Calculated properties

Within r2SCAN meta-GGA, Zn2In (Fd-3m) is found to have a color coordinate L* of 98, an a* coordinate in CIELAB color space of 0.00, a colour coordinate b* of 0.00 and a CIELAB chroma of 1.
Within r2SCAN meta-GGA, Rh2CuGe (P4/mmm) is found to have a distance between the nearest rhodium and copper atoms of 2.57 angstrom and a distance between the nearest rhodium and germanium atoms of 2.57 angstrom.